Al7BN8 (space group Cm), Na on B's site, an ordered alloy; HSE06; distance from the Na atom to its nearest neighbour, N (charge +1) 2.25 Å; displacement of the Na atom from the lattice site (charge +1) 0.22 Å; distance from the Na atom to its nearest neighbour, N (charge 0) 2.21 Å; displacement of the Na atom from the lattice site (charge 0) 0.16 Å; distance from the Na atom to its nearest neighbour, N (charge -1) 2.22 Å; displacement of the Na atom from the lattice site (charge -1) 0.15 Å
ordered Ga₀.₁₂₅Al₀.₈₇₅N (space group Cm), Na atom occupying an Al lattice site (Na_Al), ordered alloy, Wyckoff position 2a, coordinated by 4 N at an average distance of 1.90 Å; DD-RSH-CAM (remark: this charge state isn't settled); distance from the Na atom to its nearest neighbour, N (charge +1) 2.21 Å; displacement of the Na atom from the lattice site (charge +1) 0.12 Å; distance from the Na atom to its nearest neighbour, N (charge -1) 2.17 Å; displacement of the Na atom from the lattice site (charge -1) 0.03 Å; distance from the Na atom to its nearest neighbour, N (charge -2) 2.17 Å; displacement of the Na atom from the lattice site (charge -2) 0.01 Å
wurtzite GaN, Na atom occupying a Ga lattice site (Na_Ga); DD-RSH-CAM; distance from the Na atom to its nearest neighbour, N (charge -2) 2.16 Å; displacement of the Na atom from the lattice site (charge -2) 0.01 Å
β-Si₃N₄, Na atom occupying a Si lattice site (Na_Si); HSE06 (remark: this charge state isn't settled); distance from the Na atom to its nearest neighbour, N (charge +3) 2.30 Å; displacement of the Na atom from the lattice site (charge +3) 2.57 Å; distance from the Na atom to its nearest neighbour, N (charge 0) 2.38 Å; displacement of the Na atom from the lattice site (charge 0) 2.26 Å; distance from the Na atom to its nearest neighbour, N (charge -1) 2.22 Å; displacement of the Na atom from the lattice site (charge -1) 2.14 Å
wurtzite InN (space group P6₃mc), Na atom occupying an In lattice site (Na_In); HSE06; distance from the Na atom to its nearest neighbour, N (charge 0) 2.32 Å; displacement of the Na atom from the lattice site (charge 0) 0.02 Å; distance from the Na atom to its nearest neighbour, N (charge -1) 2.31 Å; displacement of the Na atom from the lattice site (charge -1) 0.02 Å
Al₃YN₄ (space group Cm), Na atom occupying an Al lattice site (Na_Al), ordered alloy, Wyckoff position 2a, coordinated by 4 N at an average distance of 1.95 Å; r2SCAN; distance from the Na atom to its nearest neighbour, N (charge 0) 2.18 Å; displacement of the Na atom from the lattice site (charge 0) 0.61 Å; distance from the Na atom to its nearest neighbour, N (charge -1) 2.23 Å; displacement of the Na atom from the lattice site (charge -1) 0.22 Å; distance from the Na atom to its nearest neighbour, N (charge -2) 2.25 Å; displacement of the Na atom from the lattice site (charge -2) 0.10 Å